Formula	Space group	Case	Method	Remark	Result
Ge$_3$C$_2$	Imm2	-	HSE06 hybrid DFT	-	electronic DOS in a window of about ±0.4 eV centered on the Fermi energy 0.031 states/eV per atom
CaPdIn$_5$ intermetallic	P4/mmm	neutral calcium vacancy defect ($\mathrm{Vac_{Ca}}$), 28-atom host supercell	HSE06 hybrid DFT	doubtful	electronic DOS in a window of about ±0.4 eV centered on the Fermi energy 0.312 states/eV per atom
MoTaNbAlC3	Pm	-	BEEF-vdW	-	calculated band gap 0.00 eV
MgSnIn4Se8	R3m	neutral In vacancy (4-fold site), 28-atom cell	r2SCAN meta-GGA	-	electronic DOS in a window of about ±0.4 eV centered on the Fermi energy 0.096 states/eV per atom